DFT results

HSE06 ΔSCF on r²SCAN geometries run on non-crystalline In–Ga–Zn oxide with [In]:[Ga]:[Zn] = 2:3:1, Ga atom (with a share of the trapped electrons; neighbours O at 1.86, 1.88 and 1.94 Å; nearest metal In at 3.07 Å; 1.67 Å from the defect) at an O vacancy (charge 0; the missing O was bonded to 2 In and 2 Ga; nearest metals Ga at 1.7 Å, In at 1.9 Å, Ga at 2.6 Å, In at 2.7 Å and Ga at 3.6 Å) (remark: not checked against measurements; a learned potential made the glass) finished: ΔBE(Ga 2p) relative to the Ga mean in the defect-free film = -1.07 eV
r²SCAN ΔSCF run on a-InGaO (In:Ga = 1:5), Ga atom (neighbours O at 1.84, 1.85 and 1.87 Å; H at 1.58 Å; nearest metal Ga at 2.90 Å; 1.58 Å from the defect) at an O vacancy with one H 3.0 Å away (charge -1; as H on metal; the missing O was bonded to 3 Ga; the metals nearest to the vacant site are Ga at 1.4 Å, Ga at 1.7 Å, Ga at 2.2 Å, Ga at 3.5 Å and Ga at 3.5 Å) (remark: not checked against measurements; a learned potential made the glass; metals trap two of the electrons, and in HSE06 such forms are almost never as stable as charge +1; includes a lasting rearrangement of the glass; without the cell's charged background, about 0.2 eV higher per unit of positive charge) finished: ΔBE(Ga 2p) relative to the Ga mean in the defect-free film = -0.12 eV